Simulation summary

2H-WSe2 in P63/mmc was studied in G0W0 from r2SCAN (with r2SCAN's spin-orbit coupling added), where its minimum vertical band gap from one-shot GW with spin-orbit coupling equals 1.71 eV and its smallest vertical gap minus band gap by single-shot GW including spin-orbit effects equals 0.32 eV.